Relaxed structures from a DFT study of these cases:
- a 2-atom Re cluster on α-cristobalite SiO2(101) with 2.4 OSiMe3 and 2.4 OH per nm²
- a single Re adatom on α-cristobalite SiO2(101) with 2.4 OSiMe3 and 2.4 OH per nm²
- a 3-atom Re cluster on α-cristobalite SiO2(101) with 2.4 OSiMe3 and 2.4 OH per nm²
- a 4-atom Re cluster on α-cristobalite SiO2(101) with 2.4 OSiMe3 and 2.4 OH per nm²
- a 5-atom Re cluster on α-cristobalite SiO2(101) with 2.4 OSiMe3 and 2.4 OH per nm²
- a 6-atom Re cluster on α-cristobalite SiO2(101) with 2.4 OSiMe3 and 2.4 OH per nm²

They can include metastable forms and reference structures, such as a clean host or a free molecule. Learned potentials proposed many of the starting structures, and made any amorphous part.

A slab (C12H48O64Re3Si36, net moment 1 μB), relaxed in r2SCAN+rVV10 with the first 40 atoms held:
163
Lattice="12.8567 0 0 -2.0524 12.6918 0 0 0 30.6" pbc="T T F"
H 7.08 2.814 2
H 3.353 5.987 2
H -0.375 9.16 2
H 8.755 12.333 2
H 1.73 0.184 2.474
H 10.859 3.357 2.474
H 7.132 6.53 2.474
H 3.405 9.703 2.474
O 5.86 1.102 3.332
O 2.133 4.275 3.332
O 11.262 7.448 3.332
O 7.535 10.621 3.332
Si 6.589 2.542 3.355
Si 2.862 5.715 3.355
Si -0.866 8.888 3.355
Si 8.264 12.061 3.355
Si 2.254 0.294 3.843
O 9.266 0.518 3.774
Si 11.383 3.467 3.843
O 5.539 3.691 3.774
Si 7.656 6.64 3.843
O 1.812 6.864 3.774
Si 3.929 9.813 3.843
O 10.942 10.037 3.774
O 0 2.816 3.898
O 9.129 5.989 3.898
O 5.402 9.162 3.898
O 1.675 12.335 3.898
Si 5.232 0.017 4.345
O 2.383 1.84 4.29
Si 1.505 3.19 4.345
O 11.512 5.013 4.29
Si 10.634 6.363 4.345
O 7.785 8.186 4.29
Si 6.907 9.536 4.345
O 4.058 11.358 4.29
O 7.806 2.577 4.414
O 4.078 5.75 4.414
O 0.351 8.923 4.414
O 9.48 12.096 4.414
Si 9.103 1.724 4.831
Si 5.378 4.893 4.848
Si 1.648 8.068 4.842
O 10.413 2.669 4.867
O 6.682 5.847 4.865
O 2.957 9.014 4.865
Si 10.776 11.229 4.853
O -0.782 12.195 4.869
O 5.254 0.652 5.828
O 1.549 3.796 5.844
O 10.688 7.005 5.827
O 6.934 10.167 5.843
O 8.874 1.13 6.308
O 5.198 4.313 6.343
O 1.426 7.48 6.325
O 10.585 10.59 6.327
O 9.542 5.148 7.237
Si 4.786 0.294 7.336
Si 10.198 6.623 7.314
O 5.77 8.336 7.275
Si 6.461 9.796 7.344
O 2.059 11.522 7.306
O 0.397 2.037 7.42
Si 1.104 3.491 7.359
O 11.057 0.592 7.685
O 3.582 6.933 7.734
Si 9.57 1.222 7.753
O 3.721 1.399 7.837
O 7.349 3.811 7.826
Si 5.848 4.405 7.822
O 0.012 4.579 7.829
Si 2.111 7.599 7.782
O 9.092 7.683 7.818
O -0.111 10.075 7.809
Si -1.606 10.667 7.804
O 5.385 10.859 7.91
O -1.526 12.229 8.23
O 6.075 0.36 8.305
Si 12.529 0.883 8.252
O 9.712 2.743 8.278
Si 8.866 4.12 8.29
O 5.931 5.938 8.347
O 11.438 6.688 8.349
Si 5.056 7.296 8.288
O 2.261 9.121 8.292
O 2.352 3.555 8.371
O 7.714 9.824 8.367
Si 1.372 10.489 8.354
O 8.682 0.361 8.769
O 4.941 3.543 8.828
Si -0.13 5.837 8.829
O 1.183 6.775 8.815
O 10.322 9.803 8.824
Si 5.267 12.179 8.845
Si 3.601 2.637 8.869
Si 8.953 8.915 8.863
O 8.975 4.694 9.802
O 5.015 7.89 9.799
O 1.376 11.144 9.814
O 12.396 1.329 9.863
H 4.574 8.733 9.944
H 12.396 2.262 10.119
H 8.37 5.392 10.075
O -0.319 5.305 10.339
O 8.737 8.338 10.342
O 3.347 2.13 10.363
H 0.564 10.987 10.397
O 5.08 11.806 10.395
H 7.36 2.251 10.506
H -0.286 8.302 10.645
H 6.623 6.161 10.848
H 10.851 7.765 10.871
H 5.724 1.776 10.96
H 6.432 9.973 11.076
H 9.644 0.944 11.224
H 3.744 5.099 11.233
C 6.758 1.802 11.301
C -1.021 7.841 11.338
H 0.89 3.628 11.386
Re -1.41 10.179 11.444
Re 10.34 12.41 11.393
Si 7.4 0.105 11.717
H 5.165 4.175 11.71
H 1.977 6.872 11.721
Si -0.366 6.141 11.775
C 7.166 6.394 11.767
Si 7.915 8.104 11.78
Si 3.157 2.766 11.888
C 9.235 0.306 12.016
C 4.117 4.363 11.951
H 7.895 5.608 11.982
C 6.613 9.407 11.988
H 7.732 12.051 12.02
H 0.858 2.014 12.167
H 6.823 2.466 12.167
C 1.337 3.003 12.162
H -1.017 8.39 12.328
H 5.664 8.965 12.297
H 10.346 5.151 12.443
C 1.315 6.46 12.488
H 6.423 6.348 12.568
H 6.926 10.111 12.761
H 3.365 0.556 12.912
H 4.078 4.818 12.944
C 11.342 5.204 12.887
H 1.795 5.583 12.915
H 3.424 11.807 12.88
H 9.426 0.8 12.973
H 11.699 4.18 13.017
Re -1.192 11.699 13.006
H 1.133 3.459 13.133
C 4.466 12.003 13.144
H 4.845 1.486 13.214
C 3.762 1.551 13.151
C 9.059 8.201 13.239
H 1.22 7.216 13.273
H 9.809 7.411 13.263
H 9.572 9.168 13.305
H 4.928 11.052 13.41
H 11.26 5.659 13.876
H 4.476 12.64 14.03
H 3.382 1.829 14.138
H 8.441 8.089 14.137

A slab (C12H48O64Re3Si36, net moment 1 μB), relaxed in r2SCAN+rVV10 with the first 40 atoms held:
163
Lattice="12.8567 0 0 -2.0524 12.6918 0 0 0 30.6" pbc="T T F"
H 7.08 2.814 2
H 3.353 5.987 2
H -0.375 9.16 2
H 8.755 12.333 2
H 1.73 0.184 2.474
H 10.859 3.357 2.474
H 7.132 6.53 2.474
H 3.405 9.703 2.474
O 5.86 1.102 3.332
O 2.133 4.275 3.332
O 11.262 7.448 3.332
O 7.535 10.621 3.332
Si 6.589 2.542 3.355
Si 2.862 5.715 3.355
Si -0.866 8.888 3.355
Si 8.264 12.061 3.355
Si 2.254 0.294 3.843
O 9.266 0.518 3.774
Si 11.383 3.467 3.843
O 5.539 3.691 3.774
Si 7.656 6.64 3.843
O 1.812 6.864 3.774
Si 3.929 9.813 3.843
O 10.942 10.037 3.774
O 0 2.816 3.898
O 9.129 5.989 3.898
O 5.402 9.162 3.898
O 1.675 12.335 3.898
Si 5.232 0.017 4.345
O 2.383 1.84 4.29
Si 1.505 3.19 4.345
O 11.512 5.013 4.29
Si 10.634 6.363 4.345
O 7.785 8.186 4.29
Si 6.907 9.536 4.345
O 4.058 11.358 4.29
O 7.806 2.577 4.414
O 4.078 5.75 4.414
O 0.351 8.923 4.414
O 9.48 12.096 4.414
Si 9.108 1.722 4.843
Si 5.371 4.892 4.847
Si 1.648 8.071 4.835
Si 10.776 11.232 4.849
O 10.407 2.679 4.868
O 6.685 5.834 4.869
O 2.959 9.015 4.864
O -0.775 12.187 4.865
O 5.28 0.626 5.845
O 1.495 3.816 5.845
O 10.692 6.993 5.832
O 6.982 10.144 5.841
O 8.923 1.158 6.343
O 5.126 4.307 6.334
O 1.418 7.49 6.314
O 10.56 10.599 6.317
O 0.443 1.896 7.247
O 9.563 5.09 7.201
O 5.889 8.197 7.213
O 2.044 11.413 7.192
Si 4.799 0.173 7.322
Si 10.243 6.572 7.318
Si 6.509 9.688 7.316
Si 1.076 3.378 7.352
O 7.293 3.791 7.704
O 3.621 6.951 7.655
O 11.076 0.613 7.824
Si 9.563 1.135 7.825
Si 5.771 4.343 7.81
Si 2.125 7.54 7.76
O -0.14 10.03 7.762
Si -1.632 10.65 7.792
O 5.366 10.704 7.827
O 3.715 1.224 7.888
O 9.126 7.591 7.87
O -0.007 4.396 8
Si 8.785 4.091 8.175
O 6.046 0.159 8.348
Si 12.601 0.891 8.32
O 2.377 3.433 8.306
O 11.485 6.574 8.333
Si 5.086 7.255 8.259
Si 1.348 10.417 8.27
O -1.504 12.178 8.285
O 9.558 2.679 8.424
O 5.862 5.842 8.409
O 2.205 9.047 8.353
O 7.727 9.741 8.37
O 8.644 0.204 8.743
O 1.26 6.609 8.732
O 4.943 3.391 8.808
O 10.311 9.782 8.8
Si 5.264 11.971 8.83
Si 3.579 2.51 8.859
Si -0.094 5.743 8.896
Si 8.986 8.86 8.88
O 8.88 4.616 9.739
O 5.035 7.905 9.738
O 1.372 11.085 9.749
O -0.128 1.504 9.789
H 4.759 8.82 9.861
H 0.931 11.932 9.869
H 8.567 5.454 10.103
H 11.919 1.815 10.3
H 0.183 8.596 10.265
O 5.122 11.418 10.327
O 3.285 1.998 10.351
O 8.76 8.294 10.356
O -0.257 5.511 10.479
H 7.178 1.735 10.825
H 11.384 8.356 10.815
Re 9.748 2.913 10.888
H 5.521 1.146 11.041
C -0.427 8.301 11.12
H 2.502 6.753 11.184
C 6.509 1.185 11.506
H 0.872 3.63 11.459
H 4.029 4.737 11.538
H 6.444 9.694 11.613
Si 0.074 6.609 11.706
H 7.397 5.833 11.787
H 7.598 11.917 11.822
Si 5.133 12.166 11.83
Si 3.07 2.485 11.926
Si 8.314 8.123 11.95
H -0.263 9.05 11.899
H 5.843 8.084 12.014
H 0.724 1.971 12.105
H 5.257 3.599 12.087
H 9.15 5.721 12.087
C 1.896 6.622 12.082
C 1.267 2.926 12.195
C 4.222 3.914 12.23
C 6.619 8.817 12.235
C 8.245 6.295 12.309
H 6.435 1.779 12.422
H 2.973 11.139 12.426
Re 11.231 2.544 12.482
C 6.855 12.294 12.534
H 2.215 5.707 12.582
H 2.831 0.158 12.687
H 9.654 10.06 12.686
H 2.119 7.456 12.754
Re 9.268 1.634 12.926
C 3.964 11.175 12.886
C 3.378 1.036 13.045
H 10.525 8.562 13.027
C 9.539 9.024 13.018
H 4.322 10.15 13
H 4.426 0.763 13.139
H 10.928 6.108 13.119
H 1.145 3.326 13.207
H 4.128 4.305 13.246
C -0.846 6.084 13.232
H 6.52 9.127 13.278
H 8.049 6.134 13.373
H -0.585 5.064 13.531
H 6.975 11.725 13.468
H 3.862 11.605 13.886
H 3 1.263 14.045
H 8.416 2.578 14.049
H 9.173 9.05 14.048
H -0.58 6.743 14.065

A slab (C12H48O64Re3Si36, net moment 1 μB), relaxed in r2SCAN+rVV10 with the first 40 atoms held:
163
Lattice="12.8567 0 0 -2.0524 12.6918 0 0 0 30.6" pbc="T T F"
H 7.08 2.814 2
H 3.353 5.987 2
H -0.375 9.16 2
H 8.755 12.333 2
H 1.73 0.184 2.474
H 10.859 3.357 2.474
H 7.132 6.53 2.474
H 3.405 9.703 2.474
O 5.86 1.102 3.332
O 2.133 4.275 3.332
O 11.262 7.448 3.332
O 7.535 10.621 3.332
Si 6.589 2.542 3.355
Si 2.862 5.715 3.355
Si -0.866 8.888 3.355
Si 8.264 12.061 3.355
Si 2.254 0.294 3.843
O 9.266 0.518 3.774
Si 11.383 3.467 3.843
O 5.539 3.691 3.774
Si 7.656 6.64 3.843
O 1.812 6.864 3.774
Si 3.929 9.813 3.843
O 10.942 10.037 3.774
O 0 2.816 3.898
O 9.129 5.989 3.898
O 5.402 9.162 3.898
O 1.675 12.335 3.898
Si 5.232 0.017 4.345
O 2.383 1.84 4.29
Si 1.505 3.19 4.345
O 11.512 5.013 4.29
Si 10.634 6.363 4.345
O 7.785 8.186 4.29
Si 6.907 9.536 4.345
O 4.058 11.358 4.29
O 7.806 2.577 4.414
O 4.078 5.75 4.414
O 0.351 8.923 4.414
O 9.48 12.096 4.414
Si 5.377 4.896 4.842
Si 1.643 8.064 4.831
Si 9.11 1.721 4.853
O 10.411 2.675 4.865
O 6.682 5.846 4.866
O 2.953 9.012 4.867
Si 10.783 11.231 4.856
O -0.778 12.198 4.865
O 5.215 0.66 5.83
O 1.508 3.849 5.823
O 10.711 6.995 5.826
O 6.914 10.157 5.848
O 5.177 4.312 6.331
O 1.375 7.421 6.281
O 10.638 10.604 6.339
O 8.966 1.145 6.357
O 0.419 1.956 7.245
O 9.576 5.112 7.231
O 2.042 11.47 7.249
Si 4.771 0.243 7.329
Si 1.064 3.442 7.315
Si 10.232 6.59 7.309
O 5.764 8.295 7.258
Si 6.452 9.757 7.349
O 3.586 6.835 7.592
Si 2.114 7.489 7.705
O 7.346 3.818 7.768
Si 5.844 4.39 7.798
O 9.12 7.644 7.8
Si -1.6 10.661 7.841
O 11.081 0.673 7.948
Si 9.565 1.228 7.86
O 3.687 1.29 7.931
O -0.029 4.457 7.929
O -0.1 10.063 7.916
O 5.378 10.806 7.948
Si 5.011 7.251 8.236
O 2.293 9.018 8.182
O 6.068 0.314 8.275
Si 12.628 0.915 8.297
O 2.35 3.51 8.281
Si 8.835 4.149 8.303
O 11.474 6.641 8.339
Si 1.44 10.393 8.304
O -1.506 12.213 8.291
O 9.627 2.747 8.413
O 5.901 5.907 8.37
O 7.71 9.768 8.356
O 8.648 0.315 8.81
Si 3.581 2.625 8.826
O 4.947 3.476 8.776
O 1.232 6.658 8.764
Si 8.968 8.877 8.844
O 10.294 9.803 8.805
Si -0.122 5.78 8.867
Si 5.234 12.13 8.876
O 4.831 7.862 9.729
O 0.033 1.547 9.815
O 8.863 4.814 9.781
H 4.292 8.656 9.81
O 1.684 10.931 9.79
H 8.495 5.697 9.896
H 12.383 2.331 10.066
O 8.72 8.235 10.292
O 3.27 2.279 10.389
O -0.288 5.352 10.408
O 4.919 11.751 10.402
H 2.769 5.405 10.483
H 5.724 2.007 10.616
H 7.486 1.966 10.628
H -0.252 8.368 10.629
H 4.461 4.983 10.78
H 10.878 8.036 10.783
H 6.088 9.586 10.867
H 6.455 6.302 10.993
C 6.59 1.754 11.221
C 3.46 4.989 11.218
Re 1.643 0.665 11.346
C -1.022 7.958 11.289
H 0.603 3.635 11.483
Re 1.297 11.582 11.524
Si 7.907 8.18 11.747
Si 3.052 3.259 11.752
Si -0.555 6.248 11.805
C 6.71 9.581 11.757
H 7.251 10.528 11.789
H 10.616 10.806 11.832
Si 4.593 12.663 11.767
C 7.06 6.523 11.874
H 7.757 5.699 12.041
H 6.617 2.423 12.081
H 3.496 5.665 12.073
C 1.223 3.073 12.183
H 10.095 5.196 12.17
H -1.055 8.622 12.155
H 1.71 7.093 12.305
H 0.712 2.091 12.414
H 9.016 0.117 12.504
Re -0.864 11.589 12.476
H 6.051 9.539 12.627
C 3.069 11.944 12.578
C 11.028 5.259 12.734
H 6.378 6.546 12.729
C 0.969 6.503 12.848
H 11.389 4.237 12.877
H 3.347 10.912 12.88
C 6.006 12.599 12.989
H 9.616 9.33 13.092
H 4.323 1.746 13.24
C 4.102 2.81 13.212
H 5.032 3.38 13.227
H 1.121 3.535 13.169
H 1.453 5.613 13.244
C 9.075 8.385 13.176
H 9.8 7.577 13.259
H 0.776 11.228 13.253
H 6.093 11.656 13.526
H 2.91 12.465 13.528
H 7.888 0.696 13.728
H 10.815 5.67 13.723
H 0.648 7.11 13.702
H 3.545 3.053 14.121
H 8.489 8.405 14.1

A slab (C12H48O64Re3Si36, net moment 1 μB), relaxed in PBEsol with the first 40 atoms held:
163
Lattice="12.8567 0 0 -2.0524 12.6918 0 0 0 30.6" pbc="T T F"
H 7.08 2.814 2
H 3.353 5.987 2
H -0.375 9.16 2
H 8.755 12.333 2
H 1.73 0.184 2.474
H 10.859 3.357 2.474
H 7.132 6.53 2.474
H 3.405 9.703 2.474
O 5.86 1.102 3.332
O 2.133 4.275 3.332
O 11.262 7.448 3.332
O 7.535 10.621 3.332
Si 6.589 2.542 3.355
Si 2.862 5.715 3.355
Si -0.866 8.888 3.355
Si 8.264 12.061 3.355
Si 2.254 0.294 3.843
O 9.266 0.518 3.774
Si 11.383 3.467 3.843
O 5.539 3.691 3.774
Si 7.656 6.64 3.843
O 1.812 6.864 3.774
Si 3.929 9.813 3.843
O 10.942 10.037 3.774
O 0 2.816 3.898
O 9.129 5.989 3.898
O 5.402 9.162 3.898
O 1.675 12.335 3.898
Si 5.232 0.017 4.345
O 2.383 1.84 4.29
Si 1.505 3.19 4.345
O 11.512 5.013 4.29
Si 10.634 6.363 4.345
O 7.785 8.186 4.29
Si 6.907 9.536 4.345
O 4.058 11.358 4.29
O 7.806 2.577 4.414
O 4.078 5.75 4.414
O 0.351 8.923 4.414
O 9.48 12.096 4.414
Si 9.108 1.722 4.849
Si 1.655 8.066 4.849
O 10.418 2.673 4.883
Si 5.378 4.888 4.859
O 6.686 5.844 4.881
O 2.957 9.029 4.883
Si 10.774 11.238 4.852
O -0.765 12.184 4.885
O 10.714 6.977 5.848
O 5.291 0.61 5.864
O 1.501 3.802 5.858
O 6.933 10.16 5.86
O 8.908 1.126 6.341
O 5.173 4.258 6.338
O 1.475 7.452 6.33
O 10.491 10.664 6.341
O 9.584 5.056 7.224
O 0.534 1.868 7.347
Si 10.261 6.525 7.339
O 5.888 8.246 7.269
O 2.097 11.456 7.331
Si 4.857 0.225 7.379
Si 1.129 3.379 7.383
Si 6.533 9.723 7.379
O -0.15 10.064 7.594
O 11.124 0.57 7.711
O 7.377 3.69 7.735
Si 9.63 1.19 7.79
Si 5.883 4.322 7.799
O 3.666 6.942 7.79
Si 2.156 7.51 7.802
Si -1.65 10.655 7.79
O 3.771 1.285 7.931
O 9.146 7.566 7.882
O 0 4.345 8.041
O 5.453 10.756 8.029
Si 1.298 10.387 8.231
Si 12.59 0.87 8.345
O 2.436 3.495 8.327
Si 8.858 4.065 8.29
O 6.015 5.849 8.314
Si 5.169 7.242 8.331
O 2.165 9.044 8.35
O 6.119 0.234 8.397
O 9.731 2.699 8.378
O 11.508 6.55 8.369
O 7.81 9.761 8.38
O -1.506 12.149 8.436
O 8.748 0.299 8.808
O 1.27 6.58 8.76
O 10.387 9.731 8.826
Si 3.645 2.582 8.908
O 5.01 3.458 8.854
Si -0.076 5.708 8.937
Si 9.034 8.829 8.894
Si 5.354 12.096 8.929
O 8.849 4.69 9.794
O 5.27 7.879 9.805
O 1.01 11.012 9.762
H 0.367 11.758 9.792
O 12.512 1.425 9.871
H 8.363 5.522 9.929
H 12.251 2.352 10.009
O 3.343 2.082 10.403
H 4.481 7.925 10.434
O 8.837 8.275 10.389
O -0.208 5.374 10.509
H -0.187 8.342 10.474
H 7.375 2.345 10.576
H 2.854 7.438 10.642
O 5.25 11.835 10.554
H 10.959 8.086 10.933
H 10 0.584 11.113
H 6.254 9.446 11.119
H 5.792 1.754 11.153
C -0.864 8.042 11.294
C 6.853 1.868 11.42
H 6.582 6.448 11.434
Re 2.026 10.127 11.537
H 0.889 3.625 11.627
H 3.738 4.93 11.649
H 7.437 10.616 11.814
Si 7.636 0.253 11.883
Si -0.312 6.365 11.878
Si 8.182 8.261 11.925
Re 4.179 10.355 11.86
Si 3.105 2.548 11.998
C 6.951 9.642 11.961
C 9.476 0.51 12.079
H 0.719 1.909 12.102
H 5.155 3.959 12.116
H 8.096 5.775 12.139
H -0.728 8.777 12.105
C 7.374 6.607 12.183
Re 2.63 8.056 12.154
H 6.926 2.556 12.279
C 1.29 2.834 12.28
C 4.081 4.109 12.301
H 4.319 8.561 12.315
H 10.328 5.359 12.406
H 4.262 0.381 12.495
H 9.622 1.47 12.605
H 7.907 12.421 12.684
C 1.29 6.602 12.802
C 11.296 5.445 12.924
H 6.403 9.639 12.922
H 1.834 5.647 12.95
H 9.994 9.546 13.048
C 3.666 1.119 13.063
H 11.672 4.423 13.1
H 6.897 6.571 13.177
C 9.458 8.604 13.236
C 4.776 11.915 13.173
H 1.125 3.141 13.327
H 3.96 4.443 13.345
H 10.198 7.8 13.346
H 2.801 0.579 13.48
H 3.935 12.386 13.7
H 0.95 6.942 13.81
H 4.282 1.458 13.912
H 11.135 5.912 13.907
H 5.492 11.529 13.922
H 8.926 8.707 14.197

A slab (C12H48O64Re3Si36, net moment 1 μB), relaxed in rev-vdW-DF2 with the first 40 atoms held:
163
Lattice="12.8567 0 0 -2.0524 12.6918 0 0 0 30.6" pbc="T T F"
H 7.08 2.814 2
H 3.353 5.987 2
H -0.375 9.16 2
H 8.755 12.333 2
H 1.73 0.184 2.474
H 10.859 3.357 2.474
H 7.132 6.53 2.474
H 3.405 9.703 2.474
O 5.86 1.102 3.332
O 2.133 4.275 3.332
O 11.262 7.448 3.332
O 7.535 10.621 3.332
Si 6.589 2.542 3.355
Si 2.862 5.715 3.355
Si -0.866 8.888 3.355
Si 8.264 12.061 3.355
Si 2.254 0.294 3.843
O 9.266 0.518 3.774
Si 11.383 3.467 3.843
O 5.539 3.691 3.774
Si 7.656 6.64 3.843
O 1.812 6.864 3.774
Si 3.929 9.813 3.843
O 10.942 10.037 3.774
O 0 2.816 3.898
O 9.129 5.989 3.898
O 5.402 9.162 3.898
O 1.675 12.335 3.898
Si 5.232 0.017 4.345
O 2.383 1.84 4.29
Si 1.505 3.19 4.345
O 11.512 5.013 4.29
Si 10.634 6.363 4.345
O 7.785 8.186 4.29
Si 6.907 9.536 4.345
O 4.058 11.358 4.29
O 7.806 2.577 4.414
O 4.078 5.75 4.414
O 0.351 8.923 4.414
O 9.48 12.096 4.414
Si 9.108 1.722 4.849
O 10.421 2.674 4.892
Si 5.377 4.887 4.869
O 6.689 5.844 4.89
Si 1.651 8.06 4.862
O 2.959 9.024 4.893
Si 10.772 11.233 4.862
O -0.764 12.182 4.895
O 10.706 7.007 5.835
O 5.285 0.618 5.864
O 1.548 3.812 5.854
O 6.913 10.136 5.877
O 8.893 1.123 6.335
O 1.453 7.435 6.345
O 10.475 10.643 6.346
O 5.168 4.273 6.357
O 9.491 5.105 7.185
O 0.482 1.88 7.283
Si 10.186 6.571 7.308
O 5.783 8.272 7.343
O 2.048 11.463 7.32
Si 4.804 0.241 7.37
Si 1.093 3.387 7.355
Si 6.462 9.742 7.399
O -0.185 10.026 7.637
O 11.099 0.561 7.731
Si 9.615 1.211 7.784
O 7.337 3.696 7.813
Si 5.843 4.343 7.839
Si 2.1 7.503 7.837
O 9.076 7.639 7.809
Si -1.678 10.652 7.806
O 3.695 1.309 7.88
O -0.063 4.395 7.902
O 3.595 6.891 7.866
O 5.387 10.817 7.997
Si 1.272 10.392 8.249
Si 12.582 0.879 8.322
O 9.744 2.738 8.336
Si 8.843 4.094 8.288
O 6.042 0.276 8.423
O 2.333 3.485 8.399
O 5.973 5.87 8.375
O 11.417 6.583 8.365
Si 5.09 7.249 8.416
O 2.146 9.046 8.366
O 7.72 9.785 8.436
O -1.502 12.165 8.403
O 8.693 0.363 8.796
O 1.172 6.612 8.814
Si 3.583 2.569 8.911
O 4.933 3.473 8.861
Si -0.17 5.7 8.87
Si 8.969 8.849 8.894
O 10.318 9.767 8.854
Si 5.304 12.148 8.92
O 12.567 1.467 9.842
O 8.907 4.731 9.792
O 0.999 11.043 9.774
H 0.447 11.855 9.819
O 5.156 7.876 9.898
H 12.187 2.347 10.003
H 8.429 5.563 9.952
O 3.34 2.009 10.405
H 7.327 2.394 10.411
O -0.354 5.245 10.416
O 8.798 8.197 10.359
H 4.391 8.012 10.55
H -0.222 8.294 10.464
O 5.267 11.903 10.545
H 10.93 7.974 10.867
H 5.817 1.78 11.125
H 6.375 9.658 11.103
H 9.835 1.606 11.255
C 6.883 1.958 11.317
H 3.657 5.005 11.276
C -0.905 7.942 11.253
H 8.113 12.556 11.27
H 6.539 6.389 11.363
H 2.024 6.912 11.501
H 0.852 3.462 11.58
Re 2.09 10.246 11.585
H 5.133 4.132 11.723
Si 7.746 0.381 11.805
C 9.608 0.664 11.779
Si -0.369 6.243 11.772
Si 8.153 8.2 11.91
Re 4.263 10.492 11.946
Si 3.174 2.634 11.963
C 4.076 4.278 11.99
C 7.023 9.666 12
H 7.597 10.604 12.037
H 6.979 2.705 12.122
H -0.806 8.648 12.091
H 7.978 5.722 12.207
C 7.277 6.57 12.158
H 0.858 1.818 12.26
C 1.346 2.804 12.307
C 1.385 6.5 12.436
Re 2.763 8.322 12.495
H 10.399 5.233 12.629
H 3.882 0.39 12.835
H 9.993 0.746 12.807
H 1.895 5.584 12.763
H 6.405 9.588 12.913
H 4.05 4.736 12.992
C 11.425 5.339 13.012
H 6.726 6.593 13.112
H 10.002 9.392 13.088
C 3.906 1.435 13.195
H 11.825 4.327 13.172
C 9.434 8.463 13.245
H 4.176 9.218 13.231
C 4.996 12.093 13.195
H 1.187 3.212 13.318
H 1.242 7.179 13.337
H 4.951 1.677 13.435
H 10.142 7.638 13.37
H 4.197 12.587 13.762
H 5.754 11.721 13.904
H 11.387 5.846 13.988
H 3.331 1.473 14.134
H 8.879 8.572 14.193

A slab (C12H48O64Re3Si36, net moment 1 μB), relaxed in PBEsol with the first 40 atoms held:
163
Lattice="12.8567 0 0 -2.0524 12.6918 0 0 0 30.6" pbc="T T F"
H 7.08 2.814 2
H 3.353 5.987 2
H -0.375 9.16 2
H 8.755 12.333 2
H 1.73 0.184 2.474
H 10.859 3.357 2.474
H 7.132 6.53 2.474
H 3.405 9.703 2.474
O 5.86 1.102 3.332
O 2.133 4.275 3.332
O 11.262 7.448 3.332
O 7.535 10.621 3.332
Si 6.589 2.542 3.355
Si 2.862 5.715 3.355
Si -0.866 8.888 3.355
Si 8.264 12.061 3.355
Si 2.254 0.294 3.843
O 9.266 0.518 3.774
Si 11.383 3.467 3.843
O 5.539 3.691 3.774
Si 7.656 6.64 3.843
O 1.812 6.864 3.774
Si 3.929 9.813 3.843
O 10.942 10.037 3.774
O 0 2.816 3.898
O 9.129 5.989 3.898
O 5.402 9.162 3.898
O 1.675 12.335 3.898
Si 5.232 0.017 4.345
O 2.383 1.84 4.29
Si 1.505 3.19 4.345
O 11.512 5.013 4.29
Si 10.634 6.363 4.345
O 7.785 8.186 4.29
Si 6.907 9.536 4.345
O 4.058 11.358 4.29
O 7.806 2.577 4.414
O 4.078 5.75 4.414
O 0.351 8.923 4.414
O 9.48 12.096 4.414
Si 9.109 1.724 4.84
O 10.419 2.675 4.884
Si 5.38 4.893 4.86
O 6.688 5.848 4.881
Si 1.649 8.068 4.852
O 2.963 9.015 4.881
Si 10.779 11.229 4.865
O -0.776 12.198 4.884
O 5.266 0.634 5.845
O 10.707 7.008 5.834
O 1.52 3.753 5.872
O 6.931 10.163 5.859
O 8.901 1.127 6.325
O 1.417 7.484 6.343
O 10.581 10.598 6.348
O 5.183 4.327 6.367
O 9.548 5.176 7.271
Si 10.209 6.652 7.332
O 5.749 8.359 7.315
Si 4.773 0.316 7.361
Si 1.11 3.52 7.42
Si 6.46 9.813 7.376
O 2.003 11.563 7.372
O 0.406 2.074 7.622
O 11.065 0.588 7.78
Si 9.584 1.252 7.782
O 3.73 1.47 7.815
O 7.355 3.824 7.817
Si 5.855 4.433 7.843
O 3.573 6.924 7.75
Si 2.113 7.632 7.8
O 9.091 7.725 7.802
O -0.115 10.045 7.827
Si -1.599 10.68 7.828
O 0.036 4.649 7.856
O 5.387 10.891 7.95
O 9.728 2.778 8.299
Si 8.862 4.148 8.323
Si 5.038 7.311 8.329
O 2.304 9.159 8.297
O -1.485 12.243 8.258
O 6.045 0.376 8.368
Si 12.527 0.875 8.393
O 2.389 3.636 8.401
O 5.947 5.966 8.384
O 11.432 6.737 8.396
O 7.706 9.842 8.421
Si 1.351 10.494 8.417
O 8.663 0.42 8.801
Si 3.621 2.68 8.888
O 4.974 3.577 8.891
Si -0.124 5.892 8.879
O 1.181 6.854 8.874
Si 8.962 8.926 8.891
O 10.323 9.832 8.866
Si 5.262 12.212 8.889
O 8.928 4.694 9.852
O 4.965 7.889 9.853
O 1.305 11.061 9.915
O 12.288 1.26 10.014
H 4.432 8.693 9.981
H 8.306 5.394 10.122
H 0.034 1.91 10.44
O 3.359 2.117 10.367
O -0.3 5.367 10.403
O 8.781 8.3 10.365
H 0.404 10.941 10.458
O 5.129 11.872 10.469
H 7.527 2.409 10.608
H -0.159 8.406 10.727
H 6.554 6.239 10.924
H 9.858 1.189 11.018
H 10.951 7.886 10.956
H 6.334 9.876 11.103
H 5.945 1.854 11.204
H 7.893 12.049 11.159
C 7.02 1.893 11.438
H 0.872 3.484 11.375
C -0.905 7.948 11.43
Re -1.427 10.202 11.524
Re 10.042 12.272 11.506
C 9.601 0.317 11.637
Si 7.707 0.185 11.71
H 3.846 4.925 11.654
Si -0.297 6.214 11.84
C 7.157 6.435 11.825
H 2.093 6.822 11.759
Si 7.972 8.119 11.827
Si 3.123 2.553 11.957
H 7.884 5.622 11.987
C 6.751 9.494 12.045
H 0.788 1.835 12.192
C 1.29 2.832 12.165
H 5.197 3.888 12.161
H 7.157 2.508 12.343
C 4.124 4.088 12.312
H -0.872 8.507 12.44
C 1.415 6.421 12.528
H 10.404 5.238 12.559
H 7.27 10.32 12.56
H 10.044 0.41 12.651
H 6.456 6.389 12.675
H 5.91 9.164 12.677
H 3.036 0.233 12.758
H 1.841 5.481 12.905
H 4.697 0.89 12.959
C 3.626 1.131 13.038
C 11.417 5.303 12.985
H 1.05 3.304 13.132
H 11.784 4.274 13.125
Re -1.482 11.658 13.152
H 3.994 11.859 13.219
H 9.858 7.366 13.318
C 9.136 8.193 13.275
H 9.693 9.155 13.298
C 5.045 12.174 13.321
H 3.985 4.416 13.355
H 1.387 7.145 13.36
H 5.628 11.306 13.659
H 11.358 5.782 13.976
H 7.145 0.255 14.105
H 3.407 1.363 14.093
H 8.52 8.141 14.191
